Computed values

We ran r²SCAN on a Ga atom (bonded to 4 O; 3.38 Å from the defect) at an O vacancy holding one H (charge -1; as H on metal; the missing O was bonded to 1 In and 2 Ga; nearest metals Ga at 1.7 Å, Ga at 1.8 Å, In at 2.5 Å, Ga at 3.4 Å and Zn at 3.4 Å) in melt-quenched amorphous InGaZnO4 (quench rate 270 K/ps) (remark: such values missed their lab check; a learned potential made the glass; metals trap two of the electrons, and in HSE06 such forms are almost never as stable as charge +1; includes a lasting rearrangement of the glass) and found that its quadrupole coupling C_Q of ⁷¹Ga is 12.8 MHz and its field-gradient asymmetry η is 0.29.